compound  symmetry  system  functional  remark  E_surf [J/m²]
MgGa2Al2  I4/mmm  (100) surface, 10.3 Å film  PBEsol+D3(BJ)  doubtful: it includes the strain energy of another functional's geometry  1.23
LaYPt2  Amm2  (010) surface, 7.6 Å film  r²SCAN+D3(BJ)-ATM  -  1.39
Cs3AgF4  Immm  (100) surface, 8.1 Å film  WC  doubtful: it includes the strain energy of another functional's geometry  0.27
MgAg2GeO4(100) slab  I-4  thickness t = 10.0 Å  DFT-r2SCAN  -  0.98